DFT results

- Si3C (P3m1, #156), at 9 GPa: DFT (PBEsol) average DOS within approximately ±0.4 eV of the Fermi level 0.301 states/eV per atom
- RuFeRb2O6 (R3m, #160): TPSS average DOS within approximately ±0.4 eV of the Fermi level 0.255 states/eV per atom, DOS spin polarization near E_F -15.01 %, maximum local spin moment 1.353 Bohr magnetons
- ZrYP2 (C2/m, #12): DFT (PBEsol) average DOS within approximately ±0.4 eV of the Fermi level 0.367 states/eV per atom, maximum zone-centre vibrational frequency of the computational cell 344.6 cm-1
- Y4Ti4Ga3Ge (I4mm), on the lattice of Y4Ti4Si3Ge: HSE06 hybrid DFT average DOS within approximately ±0.4 eV of the Fermi level 0.712 states/eV per atom